* the reaction SiFI* → SiF* + I* on Co/Si-terminated CoSi(100): harmonic transition-state theory on RPBE//rev-vdW-DF2 log10 of the rate constant of the forward reaction in s⁻¹ at 200 °C 10.0, log10 of the rate constant of the forward reaction in s⁻¹ at 300 °C 10.5, log10 of the rate constant of the forward reaction in s⁻¹ at 400 °C 10.8, log10 of the reverse reaction rate per site in s⁻¹ at unit coverages and 300 °C 11.8
* gaseous RuCl3(NH2), name: amidotrichlororuthenium: r²SCAN-D4//ωB97X-D3(BJ) (remark: not checked against measurements; a ground state's spin is unsure) adiabatic electron affinity (AEA) 3.27 eV, VDE (anion) 3.60 eV
* thermal ALD of TiAl on Al-terminated γ-TiAl(110) from Ti(N(CH3)2)4, then Al(CH3)3, doses: 10 Pa for 2 s then 100 Pa for 10 s, with 5 s purges: a mean-field microkinetic model on rev-vdW-DF2 (worse than guessing on published processes) (remark: this model missed its lab check; the model has no sink for the precursor's carbon, so any that stays limits growth; saturation is unsure, as dense layers rebuild the surface; no growth of TiAl, with solid C favoured; that may be false, as this functional puts deposition too far uphill; not yet steady) net growth per cycle of aluminum at a deposition temperature of 400 °C 0.088 atoms/nm², net growth per cycle of titanium at a deposition temperature of 400 °C 0.00 atoms/nm²
* O_i defect in amorphous In-Ga-Zn oxide, cation ratio In:Ga:Zn = 2:1:2, at a site where it rests at charge 0 as a peroxide ion, with O bonded to Zn at 1.99 Å, Zn at 1.99 Å, and O bonded to Zn at 1.96 Å, In at 2.24 Å, Fermi level at the conduction band minimum, against ½O2: DD-PBE0 (remark: a learned potential made the glass; not checked against measurements, and a related check on crystals missed; one site in one model) E_form, charge state 0 0.41 eV, E_form, charge state -2 -1.40 eV